Calculations on the (010) surface of PbZrS3 (Pnma) (5.6 Å film) with HSE06@PBE yield a calculated minimum direct band gap of 2.610 eV. Measurements on bulk CdS (wurtzite, P63mc) find a band gap of 2.5 eV. Calculations on wurtzite cadmium sulfide (101̄0) (3.6 Å thick film) with HSE06@PBE yield a calculated minimum direct band gap of 2.875 eV. Calculations on a 2D slab of Bi₂Sb₂SeTe₅ (C2/m) (1L) with HSE06@PBE yield a calculated minimum direct band gap of 1.363 eV. Calculations on SnSiO4 (Cmmm) with HSE06@PBE yield a calculated minimum direct band gap of 4.031 eV.